Simulation summary

amorphous indium-zinc oxide (5:1 In:Zn), O atom (neighbours In at 2.06 Å (which has 5 O), Zn at 2.10 Å (4 O), Zn at 2.15 Å (5 O), In at 2.29 Å (5 O); 2.8 Å from the defect) at an O vacancy (charge +2; the missing O was bonded to 2 In and 1 Zn; nearest metals Zn at 2.3 Å, In at 2.5 Å, In at 2.9 Å, Zn at 3.2 Å and In at 3.2 Å) by LAK on r²SCAN geometries (remark: such values missed their lab check; a learned potential made the glass) -> ¹⁷O quadrupolar coupling constant C_Q 3.20 MHz, η (EFG) 0.45
amorphous In-Ga-Zn oxide (In:Ga:Zn = 2:1:2), O atom (bonded to 1 In, 1 Ga and 2 Zn at 1.95 to 2.10 Å), defect-free, quenched sample 7 by HSE06 on r²SCAN geometries (remark: such values missed their lab check; a learned potential made the glass) -> ¹⁷O quadrupolar coupling constant C_Q 2.54 MHz
amorphous In-Ga-Zn oxide (In:Ga:Zn = 5:1:6), O atom (bonded to 2 In and 2 Zn; 3.50 Å from the defect) at interstitial H (charge -1; as a hydroxyl; nearest metals Zn at 2.5 Å, Zn at 2.6 Å, Ga at 2.6 Å, Zn at 2.7 Å and Zn at 3.0 Å) by r²SCAN (remark: such values missed their lab check; a learned potential made the glass; it may ionize in a larger cell; metals trap two of the electrons, and in HSE06 such forms are almost never as stable as charge +1; includes a lasting rearrangement of the glass) -> ¹⁷O quadrupolar coupling constant C_Q 4.73 MHz, η (EFG) 0.39
In-Ga-Zn oxide (amorphous, 3:1:1 metal atomic ratio), O atom (bonded to 2 In and 1 Ga; 1.89 Å from the defect) at interstitial H (charge -1; as a hydroxyl; nearest metals Zn at 2.4 Å, In at 2.6 Å, Ga at 2.6 Å, In at 2.7 Å and In at 2.9 Å) by HSE06 on r²SCAN geometries (remark: such values missed their lab check; a learned potential made the glass; metals trap two of the electrons, and in HSE06 such forms are almost never as stable as charge +1; includes a lasting rearrangement of the glass) -> ¹⁷O quadrupolar coupling constant C_Q 5.78 MHz
amorphous In-Ga oxide (In:Ga = 1:5), O atom (bonded to 3 Ga; 2.45 Å from the defect) at an O vacancy holding one H (charge -1; as H on metal; the missing O was bonded to 4 Ga; nearest metals Ga at 1.4 Å, Ga at 1.8 Å, Ga at 2.3 Å, Ga at 2.5 Å and Ga at 3.3 Å) by r²SCAN (remark: such values missed their lab check; a learned potential made the glass; it may ionize in a larger cell; metals trap two of the electrons, and in HSE06 such forms are almost never as stable as charge +1) -> ¹⁷O quadrupolar coupling constant C_Q 5.28 MHz, η (EFG) 0.45
amorphous In-Ga-Zn oxide (In:Ga:Zn = 1:2:1), O atom (bonded to 1 Ga and 2 Zn; 3.16 Å from the defect) at an O vacancy (charge +2; the missing O was bonded to 1 In and 2 Ga; nearest metals Ga at 2.0 Å, In at 2.4 Å, Ga at 3.0 Å, Ga at 3.1 Å and Ga at 3.2 Å) by HSE06 on r²SCAN geometries (remark: such values missed their lab check; a learned potential made the glass) -> ¹⁷O quadrupolar coupling constant C_Q 4.06 MHz
amorphous Ga-Zn oxide (Ga:Zn = 5:1), O atom (bonded to 2 Ga and 1 Zn; 3.48 Å from the defect) at interstitial H (charge -1; as H on metal; nearest metals Ga at 1.6 Å, Ga at 1.6 Å, Ga at 2.9 Å, Ga at 3.0 Å and Ga at 3.3 Å) by LAK on r²SCAN geometries (remark: such values missed their lab check; a learned potential made the glass; usually not the lowest form at this charge) -> ¹⁷O quadrupolar coupling constant C_Q 5.79 MHz
amorphous In-Zn oxide (In:Zn = 2:1), O atom (bonded to 3 In and 1 Zn; 2.85 Å from the defect) at interstitial H (charge -1; as a hydroxyl; nearest metals In at 2.4 Å, In at 2.5 Å, Zn at 2.6 Å, In at 2.7 Å and In at 2.8 Å) by LAK on r²SCAN geometries (remark: such values missed their lab check; a learned potential made the glass; it may ionize in a larger cell; metals trap two of the electrons, and in HSE06 such forms are almost never as stable as charge +1; includes a lasting rearrangement of the glass) -> ¹⁷O quadrupolar coupling constant C_Q -2.50 MHz
amorphous gallium-zinc oxide (2:1 Ga:Zn), O atom (bonded to 3 Ga and 1 Zn; 2.90 Å from the defect) at an O vacancy holding two H (charge +2; as one H on metal and a hydroxyl; the missing O was bonded to 2 Ga and 1 Zn; nearest metals Ga at 1.7 Å, Zn at 2.0 Å, Ga at 2.5 Å, Zn at 2.9 Å and Ga at 3.1 Å) by LAK on r²SCAN geometries (remark: such values missed their lab check; a learned potential made the glass; includes a lasting rearrangement of the glass) -> ¹⁷O quadrupolar coupling constant C_Q -3.42 MHz
In-Ga-Zn oxide (amorphous, 4:2:3 metal atomic ratio), O atom (bonded to 1 In, 1 Ga and 2 Zn; to 1 In, 1 Ga and 1 Zn without the defect; 2.94 Å from the defect) at an O vacancy with one H 2.2 Å away (charge -1; as H on metal; the missing O was bonded to 2 In and 2 Ga; the metals nearest to the vacant site are In at 1.5 Å, Zn at 1.7 Å, In at 2.3 Å, Ga at 2.8 Å and Ga at 3.7 Å) by HSE06 on r²SCAN geometries (remark: such values missed their lab check; a learned potential made the glass; metals trap two of the electrons, and in HSE06 such forms are almost never as stable as charge +1) -> ¹⁷O quadrupolar coupling constant C_Q 3.49 MHz
amorphous In-Ga-Zn oxide (In:Ga:Zn = 1:4:1), O atom (bonded to 1 In and 2 Ga at 1.82 to 2.16 Å), defect-free, quenched sample 7 by HSE06 on r²SCAN geometries (remark: such values missed their lab check; a learned potential made the glass) -> ¹⁷O quadrupolar coupling constant C_Q 5.21 MHz
In-Ga-Zn oxide (amorphous, 3:2:1 metal atomic ratio), O atom (bonded to 3 In and 1 Ga; 2.96 Å from the defect) at an O vacancy holding one H (charge -1; as H on metal; the missing O was bonded to 1 In, 1 Ga and 1 Zn; nearest metals In at 1.7 Å, Ga at 1.8 Å, Ga at 2.7 Å, Ga at 3.1 Å and In at 3.7 Å) by LAK on r²SCAN geometries (remark: such values missed their lab check; a learned potential made the glass; metals trap two of the electrons, and in HSE06 such forms are almost never as stable as charge +1; includes a lasting rearrangement of the glass) -> ¹⁷O quadrupolar coupling constant C_Q -2.26 MHz